DFT results

r²SCAN gives V on Zr's site in Zr [P63/mmc] a V site moment, m(V) of 2.46 μB, a defect relaxation volume of -7.6 Å3 and a minimum V-Zr distance of 3.07 angstrom.
optB86b-vdW on r2SCAN geometries gives a vanadium atom occupying a Nb lattice site in NbB₂ [P6/mmm] a V site moment, m(V) of 0 μB.
PBEsol on r2SCAN geometries predicts that vanadium diffusion by exchange with a vacancy in Ti₃SiC₂ [P6₃/mmc] (on Si's site, paired with a vacancy of Si) has a local magnetic moment on V in the transition state of 0.16 μB.